{"compound": "gold", "space_group": "Fm-3m, no. 225", "system": "C_i", "method": "r2SCAN", "relaxation volume (216-site supercell) [Å³]": 15.0, "distance from the defect atom to the nearest Au atom [Å]": 2.03, "Bader charge of the C defect atom [e]": -0.34}
{"compound": "reaction MoCp(CO)* → Mo(CO)* + (Cp)* on Mo(111)", "method": "harmonic transition-state theory on RPBE//rev-vdW-DF2", "log10 of the forward rate constant in s⁻¹ (200 °C)": 4.4, "log10 of the forward rate constant in s⁻¹ (300 °C)": 5.9, "log10 of the forward rate constant in s⁻¹ (400 °C)": 6.9, "log10 of the backward rate constant in s⁻¹ (300 °C, per site at unit coverages)": 6.5}